Computed values

L21 MnCo2Al, (111)-plane biaxial strain: +2.4%; DFT (r2SCAN); electronic density of states near the Fermi level (within about 0.2 eV): 0.673 states/eV per atom; average Fermi velocity: 1.905 10⁵ m/s; DOS spin polarization near E_F: 10.30 %; highest spin moment of any atom: 3.005 μ_B; elastic strain energy: 18.11 meV atom⁻¹; average in-plane stress (tensile positive): 9.963 GPa
SrZn3S4 (P4/mmm); DFT (r2SCAN); crystallographic density D_x: 4.346 g/cc; mean nearest-neighbour (NN) spacing: 2.439 Å; unit-cell edge length a: 3.926 Å; c: 10.21 Å; Zn-site bond length averaged over the 6 nearest neighbours: 2.673 Å